Computed values

Within DFT (r2SCAN), a niobium dopant on a tantalum site (Nb$_\text{Ta}$) in TaP (tantalum phosphide) [I4$_1$md] (25% Nb-doped) is found to have a calculated E$_{gap}$ (HOMO-LUMO) of 0.000 eV.

Within DFT (r2SCAN), a phosphorus dopant on a sulfur site (P$_\text{S}$) (next to 3 Pt) in a sheet of VPt$_3$S$_2$Se$_6$ (on 1 of 6 sublattice sites) is found to have a calculated E$_{gap}$ (HOMO-LUMO) of 0.184 eV.

Within SOGGA, a nickel dopant on a silver site (Ni$_\text{Ag}$) in AgAlTe$_2$ (silver aluminum telluride) [I$\bar{4}$2d] (on 1 of 8 sublattice sites) is found to have a calculated E$_{gap}$ (HOMO-LUMO) of 0.000 eV.

Within r2SCAN50, the scandium rhenium oxide Sc$_6$ReO$_{12}$ [R$\bar{3}$] is found to have a calculated E$_{gap}$ (HOMO-LUMO) of 5.070 eV and a maximum local spin moment of 0.588 Bohr magnetons.

Within hybrid DFT (HSE06), a germanium dopant on a phosphorus site (Ge$_\text{P}$) (site 1 of 5) in ordered Ta$_{0.375}$Nb$_{0.625}$P [P1] (on 1 of 16 sublattice sites) is found to have a calculated E$_{gap}$ (HOMO-LUMO) of 0.000 eV.

A neutral silicon monovacancy (V$_\text{Si}$) (site 4 of 9) in ordered Sn$_{0.4375}$Si$_{0.5625}$ [Cm] (supercell of 48 atoms) was studied in HSEsol (remark: doubtful: the moment doesn't fit the electron count, so bands are partly filled on this k-mesh), where its calculated E$_{gap}$ (HOMO-LUMO) equals 0.000 eV, its net spin magnetisation per cell equals 1 Bohr magnetons and its maximum local spin moment equals 0.117 Bohr magnetons.

Within hybrid DFT (HSE06), a neutral Se vacancy (site 1 of 3) in Pb8S5Se3 [Pmm2] (32-atom cell) is found to have a calculated E$_{gap}$ (HOMO-LUMO) of 0.032 eV.

Within hybrid DFT (HSE06), a nickel dopant on a cadmium site (Ni$_\text{Cd}$) in cinnabar cadmium telluride (16.7% Ni-doped) (remark: doubtful: the moment doesn't fit the electron count, so bands are partly filled on this k-mesh) is found to have a calculated E$_{gap}$ (HOMO-LUMO) of 0.000 eV, a net spin magnetisation per cell of 1.25 Bohr magnetons and a maximum local spin moment of 1.074 Bohr magnetons.

Within DFT (LDA), a gallium dopant on an aluminum site (Ga$_\text{Al}$) in titanium aluminum nitride Ti$_4$AlN$_3$ [P6$_3$/mmc] (25% Ga-doped) is found to have a calculated E$_{gap}$ (HOMO-LUMO) of 0.000 eV.

Within r2SCAN+D3(BJ), a zinc dopant on a nickel site (Zn$_\text{Ni}$) in O1-nickel dioxide [P$\bar{3}$m1] (16.7% Zn-doped) is found to have a calculated E$_{gap}$ (HOMO-LUMO) of 0.389 eV.

Within MS0, a neutral germanium interstitial (Ge$_\text{i}$) in calcium magnesium germanide CaMgGe [P4/nmm] (supercell of 48 atoms) is found to have a calculated E$_{gap}$ (HOMO-LUMO) of 0.000 eV.

BiSbTe [Pnma] was studied in mBEEF, where its calculated E$_{gap}$ (HOMO-LUMO) equals 0.063 eV.

Within DFT-PBEsol, a cobalt dopant on a gallium site (Co$_\text{Ga}$) in TlSe-type In$_{0.5}$Ga$_{0.5}$Te (on 1 of 8 sublattice sites) (remark: doubtful: the moment doesn't fit the electron count, so bands are partly filled on this k-mesh) is found to have a calculated E$_{gap}$ (HOMO-LUMO) of 0.000 eV.

rocksalt tin telluride was studied in PBEsol+U, where its calculated E$_{gap}$ (HOMO-LUMO) equals 0.015 eV.

A calcium dopant on a cadmium site (Ca$_\text{Cd}$) in stannite Cu$_2$CdGeTe$_4$ (on 1 of 4 sublattice sites) was studied in hybrid DFT (HSE06), where its calculated E$_{gap}$ (HOMO-LUMO) equals 0.815 eV.

Within DFT (LDA), Cd substituting for Si (site 1 of 8) in 24R-SiC [R3m] (12.5% Cd) is found to have a calculated E$_{gap}$ (HOMO-LUMO) of 0.000 eV.

Within rVV10, a neutral sulfur monovacancy (V$_\text{S}$) (next to 2 Cd and 4 Pb) in PbCdSTe [Pmm2] (supercell of 32 atoms) is found to have a calculated E$_{gap}$ (HOMO-LUMO) of 0.000 eV.

the lutetium palladium arsenide LuPdAs [P31m] was studied in TM, where its calculated E$_{gap}$ (HOMO-LUMO) equals 0.000 eV.

Nb substituting for Zn in chalcopyrite ZnGeP2 [I-42d] (1 in 8) was studied in DFT-PBEsol, where its calculated E$_{gap}$ (HOMO-LUMO) equals 0.000 eV.

A neutral bromine monovacancy (V$_\text{Br}$) in YHBrI [P$\bar{6}$m2] (supercell of 32 atoms) was studied in r2SCAN50, where its calculated E$_{gap}$ (HOMO-LUMO) equals 3.219 eV, its net spin magnetisation per cell equals 1 Bohr magnetons and its maximum local spin moment equals 0.130 Bohr magnetons.

Within DFT (r2SCAN), neutral antisite gallium on the antimony sublattice (Ga$_\text{Sb}$) in In$_2$GaPSb$_2$ [I$\bar{4}$m2] (supercell of 30 atoms) is found to have a calculated E$_{gap}$ (HOMO-LUMO) of 0.000 eV.

A neutral arsenic monovacancy (V$_\text{As}$) (site 4 of 4) in In$_3$Al$_3$As$_4$Sb$_2$ [Cm] (supercell of 36 atoms) was studied in vdW-DF-cx, where its calculated E$_{gap}$ (HOMO-LUMO) equals 0.000 eV.

Neutral antisite tellurium on the tin sublattice (Te$_\text{Sn}$) in lead tin telluride PbSnTe$_2$ [R3m] (supercell of 28 atoms) was studied in DFT-PBEsol, where its calculated E$_{gap}$ (HOMO-LUMO) equals 0.000 eV and its calculated maximum gap around the Fermi energy equals 0.343 eV.

Within DD-RSH-CAM, neutral oxygen in an interstitial position (O$_\text{i}$) in lithium chromium chloride Li$_2$CrCl$_4$ [C2/c] (supercell of 28 atoms) (remark: not the ground state) is found to have a calculated E$_{gap}$ (HOMO-LUMO) of 4.772 eV, a net spin magnetisation per cell of 14 Bohr magnetons and a maximum local spin moment of 3.666 Bohr magnetons.